{"formula": "Cs3BrI2", "sg": "C2/m", "xc": "PET-OMAD-S (machine-learned potential)", "bulk modulus [GPa]": 13}
{"formula": "GaAl2Sb2As", "sg": "P3m1", "xc": "PET-OMat-S (machine-learned potential)", "bulk modulus [GPa]": 52}
{"formula": "MgIn3", "sg": "Cmmm", "xc": "SevenNet-0 (machine-learned potential)", "remark": "doubtful: it relaxed to a cell whose proportions differ from the given one's by over 8%", "bulk modulus [GPa]": 38}
{"formula": "orthorhombic Hf₂SrCaO₆", "sg": "Pmm2", "xc": "MACE-MPA-0 (machine-learned potential)", "bulk modulus [GPa]": 138}